{"formula": "zircon-type scandium vanadate", "sg": "I41/amd", "case": "temperature: 300, mass of: Sc, mass: 209.0", "xc": "Boltzmann equation in r2SCAN, with Sc's mass set to 209", "κ_l,avg (300 K, BTE, r2SCAN, mass of one element modified) [W/(m·K)]": 2.69, "maximum directional κ_L at room temperature from the r2SCAN phonon Boltzmann transport equation with one element's mass modified [W/(m·K)]": 2.89, "minimum over directions of the lattice thermal conductivity κ_l at room temperature from r2SCAN Boltzmann transport with mass substitution on one element [W/(m·K)]": 2.59, "lattice thermal conductivity anisotropy κ_max/κ_min at room temperature with one element's mass changed (BTE, r2SCAN)": 1.11, "direction-averaged κ_L at room temperature without isotope scattering (r2SCAN phonon BTE, modified atomic mass for one element) [W/(m·K)]": 2.69, "mean relative phonon linewidth at room temperature (BTE, r2SCAN, one element's mass changed) [%]": 4.18}
{"formula": "chalcopyrite CdSnP2", "sg": "I-42d", "case": "temperature: 300, mass of: Cd, mass: 65.4", "xc": "Boltzmann equation in r2SCAN+rVV10, with Cd's mass set to 65.4", "κ_l,avg (300 K, BTE, r2SCAN, mass of one element modified) [W/(m·K)]": 23.46, "maximum directional κ_L at room temperature from the r2SCAN phonon Boltzmann transport equation with one element's mass modified [W/(m·K)]": 24.45, "minimum over directions of the lattice thermal conductivity κ_l at room temperature from r2SCAN Boltzmann transport with mass substitution on one element [W/(m·K)]": 22.97, "lattice thermal conductivity anisotropy κ_max/κ_min at room temperature with one element's mass changed (BTE, r2SCAN)": 1.06, "direction-averaged κ_L at room temperature without isotope scattering (r2SCAN phonon BTE, modified atomic mass for one element) [W/(m·K)]": 24.80, "mean relative phonon linewidth at room temperature (BTE, r2SCAN, one element's mass changed) [%]": 0.46}
{"formula": "Ag2ZnGeSeS3", "sg": "Cm", "case": "temperature: 300, mass of: Ag, mass: 63.5", "xc": "Boltzmann equation in r2SCAN, with Ag's mass set to 63.5", "κ_l,avg (300 K, BTE, r2SCAN, mass of one element modified) [W/(m·K)]": 1.02, "maximum directional κ_L at room temperature from the r2SCAN phonon Boltzmann transport equation with one element's mass modified [W/(m·K)]": 1.10, "minimum over directions of the lattice thermal conductivity κ_l at room temperature from r2SCAN Boltzmann transport with mass substitution on one element [W/(m·K)]": 0.86, "lattice thermal conductivity anisotropy κ_max/κ_min at room temperature with one element's mass changed (BTE, r2SCAN)": 1.28, "direction-averaged κ_L at room temperature without isotope scattering (r2SCAN phonon BTE, modified atomic mass for one element) [W/(m·K)]": 1.02, "mean relative phonon linewidth at room temperature (BTE, r2SCAN, one element's mass changed) [%]": 6.80}
{"formula": "Sn2Zn2Sb3P", "sg": "C2", "case": "temperature: 300, mass of: P, mass: 121.8", "xc": "Boltzmann equation in r2SCAN+rVV10, with P's mass set to 121.8", "κ_l,avg (300 K, BTE, r2SCAN, mass of one element modified) [W/(m·K)]": 11.12, "maximum directional κ_L at room temperature from the r2SCAN phonon Boltzmann transport equation with one element's mass modified [W/(m·K)]": 11.40, "minimum over directions of the lattice thermal conductivity κ_l at room temperature from r2SCAN Boltzmann transport with mass substitution on one element [W/(m·K)]": 10.80, "lattice thermal conductivity anisotropy κ_max/κ_min at room temperature with one element's mass changed (BTE, r2SCAN)": 1.06, "direction-averaged κ_L at room temperature without isotope scattering (r2SCAN phonon BTE, modified atomic mass for one element) [W/(m·K)]": 11.34, "mean relative phonon linewidth at room temperature (BTE, r2SCAN, one element's mass changed) [%]": 0.85}
{"formula": "ZnHg2S3", "sg": "Cmc21", "case": "temperature: 300, mass of: Hg, mass: 65.4", "xc": "Boltzmann equation in r2SCAN, with Hg's mass set to 65.4", "κ_l,avg (300 K, BTE, r2SCAN, mass of one element modified) [W/(m·K)]": 1.64, "maximum directional κ_L at room temperature from the r2SCAN phonon Boltzmann transport equation with one element's mass modified [W/(m·K)]": 1.73, "minimum over directions of the lattice thermal conductivity κ_l at room temperature from r2SCAN Boltzmann transport with mass substitution on one element [W/(m·K)]": 1.58, "lattice thermal conductivity anisotropy κ_max/κ_min at room temperature with one element's mass changed (BTE, r2SCAN)": 1.10, "direction-averaged κ_L at room temperature without isotope scattering (r2SCAN phonon BTE, modified atomic mass for one element) [W/(m·K)]": 1.64, "mean relative phonon linewidth at room temperature (BTE, r2SCAN, one element's mass changed) [%]": 5.56}
{"formula": "RhPdO2", "sg": "R-3m", "case": "temperature: 300, mass of: Rh, mass: 58.9", "xc": "Boltzmann equation in r2SCAN, with Rh's mass set to 58.9", "remark": "without scattering by electrons; metallic, and in good metals electrons carry most of the heat; the lattice part leaves out scattering by electrons, so may be too high", "κ_l,avg (300 K, BTE, r2SCAN, mass of one element modified) [W/(m·K)]": 88.11, "maximum directional κ_L at room temperature from the r2SCAN phonon Boltzmann transport equation with one element's mass modified [W/(m·K)]": 88.40, "minimum over directions of the lattice thermal conductivity κ_l at room temperature from r2SCAN Boltzmann transport with mass substitution on one element [W/(m·K)]": 87.97, "lattice thermal conductivity anisotropy κ_max/κ_min at room temperature with one element's mass changed (BTE, r2SCAN)": 1.00, "direction-averaged κ_L at room temperature without isotope scattering (r2SCAN phonon BTE, modified atomic mass for one element) [W/(m·K)]": 92.31, "κ_ph,a (300 K, r2SCAN BTE, modified mass for one atomic species) [W/(m·K)]": 87.97}
{"formula": "MgCd2Te3", "sg": "Imm2", "case": "temperature: 300, mass of: Cd, mass: 200.6", "xc": "Boltzmann equation in r2SCAN+rVV10, with Cd's mass set to 200.6", "κ_l,avg (300 K, BTE, r2SCAN, mass of one element modified) [W/(m·K)]": 3.20, "maximum directional κ_L at room temperature from the r2SCAN phonon Boltzmann transport equation with one element's mass modified [W/(m·K)]": 3.55, "minimum over directions of the lattice thermal conductivity κ_l at room temperature from r2SCAN Boltzmann transport with mass substitution on one element [W/(m·K)]": 2.78, "lattice thermal conductivity anisotropy κ_max/κ_min at room temperature with one element's mass changed (BTE, r2SCAN)": 1.28, "direction-averaged κ_L at room temperature without isotope scattering (r2SCAN phonon BTE, modified atomic mass for one element) [W/(m·K)]": 3.24, "mean relative phonon linewidth at room temperature (BTE, r2SCAN, one element's mass changed) [%]": 2.17}
{"formula": "La4O4SeS2", "sg": "Amm2", "case": "temperature: 300, mass of: Se, mass: 32.1", "xc": "Boltzmann equation in r2SCAN, with Se's mass set to 32.1", "κ_l,avg (300 K, BTE, r2SCAN, mass of one element modified) [W/(m·K)]": 6.57, "maximum directional κ_L at room temperature from the r2SCAN phonon Boltzmann transport equation with one element's mass modified [W/(m·K)]": 8.57, "minimum over directions of the lattice thermal conductivity κ_l at room temperature from r2SCAN Boltzmann transport with mass substitution on one element [W/(m·K)]": 4.21, "lattice thermal conductivity anisotropy κ_max/κ_min at room temperature with one element's mass changed (BTE, r2SCAN)": 2.04, "direction-averaged κ_L at room temperature without isotope scattering (r2SCAN phonon BTE, modified atomic mass for one element) [W/(m·K)]": 6.59, "mean relative phonon linewidth at room temperature (BTE, r2SCAN, one element's mass changed) [%]": 1.71}
{"formula": "SnTi2O6", "sg": "P-31m", "case": "temperature: 300, mass of: Ti, mass: 5.0", "xc": "Boltzmann equation in r2SCAN, with Ti's mass set to 5", "κ_l,avg (300 K, BTE, r2SCAN, mass of one element modified) [W/(m·K)]": 11.41, "maximum directional κ_L at room temperature from the r2SCAN phonon Boltzmann transport equation with one element's mass modified [W/(m·K)]": 11.60, "minimum over directions of the lattice thermal conductivity κ_l at room temperature from r2SCAN Boltzmann transport with mass substitution on one element [W/(m·K)]": 11.32, "lattice thermal conductivity anisotropy κ_max/κ_min at room temperature with one element's mass changed (BTE, r2SCAN)": 1.03, "direction-averaged κ_L at room temperature without isotope scattering (r2SCAN phonon BTE, modified atomic mass for one element) [W/(m·K)]": 11.57, "mean relative phonon linewidth at room temperature (BTE, r2SCAN, one element's mass changed) [%]": 4.78}
{"formula": "MgAg2SiTeSe3", "sg": "Cm", "case": "temperature: 300, mass of: Ag, mass: 63.5", "xc": "Boltzmann equation in r2SCAN, with Ag's mass set to 63.5", "κ_l,avg (300 K, BTE, r2SCAN, mass of one element modified) [W/(m·K)]": 0.90, "maximum directional κ_L at room temperature from the r2SCAN phonon Boltzmann transport equation with one element's mass modified [W/(m·K)]": 1.03, "minimum over directions of the lattice thermal conductivity κ_l at room temperature from r2SCAN Boltzmann transport with mass substitution on one element [W/(m·K)]": 0.74, "lattice thermal conductivity anisotropy κ_max/κ_min at room temperature with one element's mass changed (BTE, r2SCAN)": 1.40, "direction-averaged κ_L at room temperature without isotope scattering (r2SCAN phonon BTE, modified atomic mass for one element) [W/(m·K)]": 0.92, "mean relative phonon linewidth at room temperature (BTE, r2SCAN, one element's mass changed) [%]": 5.81}
{"formula": "In2SiO5", "sg": "Pnnm", "case": "temperature: 300, mass of: In, mass: 27.0", "xc": "Boltzmann equation in r2SCAN, with In's mass set to 27", "κ_l,avg (300 K, BTE, r2SCAN, mass of one element modified) [W/(m·K)]": 8.18, "maximum directional κ_L at room temperature from the r2SCAN phonon Boltzmann transport equation with one element's mass modified [W/(m·K)]": 9.81, "minimum over directions of the lattice thermal conductivity κ_l at room temperature from r2SCAN Boltzmann transport with mass substitution on one element [W/(m·K)]": 5.82, "lattice thermal conductivity anisotropy κ_max/κ_min at room temperature with one element's mass changed (BTE, r2SCAN)": 1.69, "direction-averaged κ_L at room temperature without isotope scattering (r2SCAN phonon BTE, modified atomic mass for one element) [W/(m·K)]": 8.21, "mean relative phonon linewidth at room temperature (BTE, r2SCAN, one element's mass changed) [%]": 1.49}
{"formula": "indium vanadate-III", "case": "temperature: 300, mass of: In, mass: 31.0", "xc": "Boltzmann equation in r2SCAN, with In's mass set to 31", "κ_l,avg (300 K, BTE, r2SCAN, mass of one element modified) [W/(m·K)]": 14.69, "maximum directional κ_L at room temperature from the r2SCAN phonon Boltzmann transport equation with one element's mass modified [W/(m·K)]": 17.91, "minimum over directions of the lattice thermal conductivity κ_l at room temperature from r2SCAN Boltzmann transport with mass substitution on one element [W/(m·K)]": 12.21, "lattice thermal conductivity anisotropy κ_max/κ_min at room temperature with one element's mass changed (BTE, r2SCAN)": 1.47, "direction-averaged κ_L at room temperature without isotope scattering (r2SCAN phonon BTE, modified atomic mass for one element) [W/(m·K)]": 14.71, "mean relative phonon linewidth at room temperature (BTE, r2SCAN, one element's mass changed) [%]": 1.31}